Simulation summary

Q: What does mBEEF give for Ag$_{2}$NiO$_{2}$ in R$\bar{3}$m (remark: doubtful)?
A: The spin polarisation near the Fermi level is 81.87 %.

Q: What does BLYP give for a gallium dopant on an indium site (GaIn) in D019 Ni$_{3}$In (substituted fraction x = 1/6) (remark: doubtful: the average over energy may be far from the value at the Fermi level itself, and can even change the other way)?
A: The spin polarisation near the Fermi level is -19.31 %.

Task: estimate the DFT (PBEsol) result for a gold dopant on a rhodium site (AuRh) in Rh$_{3}$Co in P6$_{3}$/mmc (substituted fraction x = 1/18).
Answer: spin polarisation near the Fermi level -0.69 %

Q: What does r2SCAN+rVV10 give for an iron dopant on a ruthenium site (FeRu) (site 2 of 3) in BiRu$_{3}$O$_{6}$ in R3 (substituted fraction x = 1/9)?
A: The spin polarisation near the Fermi level is -1.16 % and the largest spin moment on one atom is 3.837 μB.

Task: estimate the HSE06 hybrid DFT result for a (110)-oriented surface of TiCo$_{2}$Al$_{3}$ in P4/mmm (4.0 Å thick film) (remark: doubtful).
Answer: spin polarisation near the Fermi level -7.15 %

Task: estimate the r2SCAN meta-GGA result for Cl substituting for F in MgVF6 in R-3 (1 in 24).
Answer: spin polarisation near the Fermi level 99.92 %, net spin moment of the cell 4 μB and largest spin moment on one atom 0.845 μB

Q: What does r2SCAN+rVV10 give for a (11$\bar{2}$0)-oriented surface of Co$_{3}$Cu in R$\bar{3}$m (4.9 Å thick film) (remark: doubtful)?
A: The spin polarisation near the Fermi level is -49.65 %.

Task: estimate the BEEF-vdW result for a sulfur dopant on an oxygen site ($\mathrm{S_{O}}$) (next to 2 Sc, 1 V and 1 Zn) in ScZnVO$_{4}$ in Imma (substituted fraction x = 1/16).
Answer: spin polarisation near the Fermi level 99.36 %, net spin moment of the cell 7.999 μB and largest spin moment on one atom 1.844 μB

Q: What does rVV10 give for a tellurium dopant on a selenium site (TeSe) (site 3 of 4) in Nb$_{2}$WReSe$_{8}$ in Pmm2 (substituted fraction x = 1/16)?
A: The spin polarisation near the Fermi level is 2.07 %.

Q: What does r2SCAN meta-GGA give for the (100) surface of CaPdMnGe2 in I-4m2 (8.3 Å film) (remark: doubtful)?
A: The spin polarisation near the Fermi level is -10.13 %.

Task: estimate the r2SCAN meta-GGA result for a (110)-oriented surface of Fe$_{2}$AgAl$_{3}$ in P4/mmm (8.1 Å thick film) (remark: doubtful).
Answer: spin polarisation near the Fermi level -28.12 %

Task: estimate the optB88-vdW result for a (11$\bar{2}$0)-oriented surface of Co$_{3}$AgCu$_{2}$ in P3m1 (3.8 Å thick film) (remark: doubtful).
Answer: spin polarisation near the Fermi level -62.60 %

Q: What does DFT (PBEsol) give for a manganese dopant on a vanadium site ($\mathrm{Mn_{V}}$) (site 2 of 2) in Ta$_{3}$NbV$_{2}$C$_{6}$ in P3m1 (substituted fraction x = 1/8)?
A: The spin polarisation near the Fermi level is 3.88 %, the net spin moment of the cell is 2.07 μB and the largest spin moment on one atom is 1.852 μB.

Task: estimate the HSE06 hybrid DFT result for a (110)-oriented surface of MnAgAl$_{2}$ in P4/mmm (7.9 Å thick film) (remark: doubtful).
Answer: spin polarisation near the Fermi level -23.22 %

Q: What does DFT (PBEsol) give for a (001)-oriented surface of AmP in Fm$\bar{3}$m (8.4 Å thick film)?
A: The spin polarisation near the Fermi level is 99.28 % and the largest spin moment on one atom is 5.839 μB.

Task: estimate the HSE06 hybrid DFT result for YbCoNiSi$_{2}$ in F222.
Answer: spin polarisation near the Fermi level 9.01 % and largest spin moment on one atom 1.319 μB

Q: What does r2SCAN meta-GGA give for a gold dopant on a copper site (AuCu) (site 1 of 2) in La$_{3}$Cu$_{2}$BiO$_{8}$ in P4mm (substituted fraction x = 1/4) (remark: doubtful)?
A: The spin polarisation near the Fermi level is -8.16 %.

Task: estimate the DFT (PBEsol) result for the (101) surface of V3Fe2 in P4/mmm (11.2 Å film) (remark: doubtful: two programs disagree under PBEsol).
Answer: spin polarisation near the Fermi level 17.60 %

Task: estimate the EV93 result for a (100)-oriented surface of FeCu$_{8}$ in I4/mmm (7.6 Å thick film) (remark: not the ground state; doubtful).
Answer: spin polarisation near the Fermi level -40.38 %

Task: estimate the DFT (PBEsol) result for a (11$\bar{2}$0)-oriented surface of FeCo$_{4}$Ni in P3m1 (3.7 Å thick film) (remark: doubtful).
Answer: spin polarisation near the Fermi level -72.19 %

Task: estimate the DFT (PBEsol) result for DyAgTe$_{2}$ in P$\bar{4}$2$_{1}$m.
Answer: spin polarisation near the Fermi level -90.01 % and largest spin moment on one atom 4.715 μB

Q: What does r2SCAN+rVV10 give for a manganese dopant on an iron site (MnFe) (site 2 of 4) in Fe$_{7}$Co in P$\bar{6}$m2 (3.57% Mn doping)?
A: The spin polarisation near the Fermi level is -74.81 %, the net spin moment of the cell is 86.97 μB and the largest spin moment on one atom is 3.564 μB.

Q: What does MS1 give for a neutral chromium vacancy (VCr) in Cr$_{3}$N$_{2}$ in R$\bar{3}$c (40-atom supercell) (remark: doubtful: the run may have ended in a false, metastable or unconverged electronic or spin state)?
A: The spin polarisation near the Fermi level is 5.35 % and the net spin moment of the cell is 4.605 μB.

Q: What does HSE06 hybrid DFT give for an iron dopant on a palladium site (FePd) in PtPd$_{6}$Ag in Fm$\bar{3}$m (substituted fraction x = 1/24)?
A: The spin polarisation near the Fermi level is -61.00 % and the largest spin moment on one atom is 3.861 μB.

Task: estimate the HSE06 hybrid DFT result for the (110) surface of DyAu2In in Fm-3m (4.9 Å film).
Answer: spin polarisation near the Fermi level 12.92 % and largest spin moment on one atom 5.043 μB

Task: estimate the DFT (PBEsol) result for a (111)-oriented surface of HoIn$_{3}$ in Pm$\bar{3}$m (5.3 Å thick film).
Answer: spin polarisation near the Fermi level -76.63 % and largest spin moment on one atom 3.463 μB

Task: estimate the r2SCAN meta-GGA result for a (001)-oriented surface of FeCo$_{5}$Ga$_{6}$ in Immm (6.0 Å thick film) (remark: doubtful).
Answer: spin polarisation near the Fermi level -30.59 %

Q: What does r2SCAN meta-GGA give for a nickel dopant on an arsenic site (NiAs) in Sr$_{5}$BiAs$_{2}$ in Fmmm (substituted fraction x = 1/8)?
A: The spin polarisation near the Fermi level is -5.74 % and the largest spin moment on one atom is 0.154 μB.

Q: What does DFT (PBEsol) give for a (100)-oriented surface of CoGaGe in P4/nmm (5.9 Å thick film) (remark: doubtful)?
A: The spin polarisation near the Fermi level is -12.97 %.

Task: estimate the r2SCAN meta-GGA result for Ca$_{5}$Ir$_{3}$S$_{9}$O$_{3}$ in P$\bar{6}$2m.
Answer: spin polarisation near the Fermi level 14.70 % and largest spin moment on one atom 0.242 μB

Q: What does DFT (PBEsol) give for a neutral Pt vacancy in Hf2VPtN in P4/mmm (30-atom cell) (remark: doubtful)?
A: The spin polarisation near the Fermi level is -5.08 % and the net spin moment of the cell is 0.206 μB.

Task: estimate the DFT (PBEsol) result for an iron dopant on a chromium site (FeCr) in CaCr$_{2}$B$_{6}$ in Immm (substituted fraction x = 1/6).
Answer: spin polarisation near the Fermi level -0.06 %, net spin moment of the cell 0.240 μB and largest spin moment on one atom 0.146 μB